Calculated properties

LDA run on monoclinic HfSnSe2Te2 (space group Pm), two-dimensional crystal, 1L (remark: doubtful) finished: work function = 5.36 eV
r²SCAN run on tetragonal Ac4O4Br3Cl (space group I4mm) finished: hole mass (harmonic mean over directions) = 0.847 m_e, highest zone-centre vibration of the computed cell = 486.0 cm⁻¹, energy of mixing from AcOCl and AcOBr in the P4/nmm structure = 4.319 meV/atom
rVV10 run on orthorhombic In2GaAsSb2 (space group Imm2), (010) face, 20.2 Å thick layer finished: electron affinity = 4.59 eV
PBEsol run on monoclinic YScTaNbO8 (space group P2) (remark: doubtful) finished: hole mass (harmonic mean over directions) = 1.926 m_e